Q: What does PBEsol+DMFT give for tetragonal CuBeSe2 (#122) (-1% uniaxial strain along [110])?
A: The largest lasting moment of a d shell in the paramagnet is 0.034 μB, the largest instantaneous moment of a d shell is 0.454 μB and the mass enhancement of the quasiparticles is 1.017.